Calculated properties

hcp Co (space group P63/mmc) was studied in GGA-PBE, where its lowest optical phonon at the zone centre (negative if imaginary) equals 148.6 cm⁻¹. aluminum orthoniobate (AlNbO4) (space group P-4m2) was studied in WC (remark: doubtful), where its mean electron mass equals 0.70 electron masses. ZrHf2O6 (space group C222) was studied in GGA-PBEsol (remark: doubtful), where its hole mass (harmonic mean over directions) equals 2.051 m_e. Within DFT-LDA, platinum disulphide (PtS2) (space group P-3m1) (+2% biaxial strain in the (0001) plane, other dimensions held) is found to have an energy relative to the unstrained cell of 13.49 meV/atom and a mean in-plane stress, positive in tension of 6.317 GPa. ZrAlB4 (space group Pmmm) (+2% biaxial strain in the (001) plane, other dimensions held) was studied in r²SCAN, where its density of states within about 0.2 eV of the Fermi level equals 0.166 states/eV per atom. Within r²SCAN, Hf3NbO8 (space group P-4m2) (-2% biaxial strain in the (001) plane) (remark: doubtful: the average over energy may be far from the value at the Fermi level itself, and can even change the other way) is found to have a density of states within about 0.4 eV of the Fermi level of 0.267 states/eV per atom. Within BLYP, NaNbO2S (space group P4/mmm) (remark: doubtful) is found to have a mean electron mass of 0.24 electron masses. Hf2Si4C5 (space group R-3m) was studied in r²SCAN, where its theoretical band gap equals 0.00 eV.